amorphous InGaZnO4 with a low mass density of 4.75 g cm⁻³, In atom (neighbours O at 2.07, 2.14, 2.17 and 2.17 Å; nearest metal In at 3.02 Å; 2.03 Å from the defect) with the most spin in its sphere at an O vacancy (charge +1; the missing O was bonded to 3 In; nearest metals In at 2.0 Å, In at 2.2 Å, In at 2.3 Å, Ga at 3.3 Å and Ga at 3.7 Å) by r2SCAN (remark: not checked against measurements; a learned potential made the glass; this method's Ga and In couplings were 30 to 70% too small in two measured radicals; the isotropic part lacks core polarization; this form is never the stable one in HSE06) -> ¹¹⁵In isotropic hyperfine coupling constant 2700 MHz, principal hyperfine parameter A_ii of ¹¹⁵In (smallest in magnitude) 2646 MHz, principal ¹¹⁵In hyperfine coupling constant of intermediate magnitude 2649 MHz, largest-magnitude principal value of the ¹¹⁵In hyperfine tensor 2804 MHz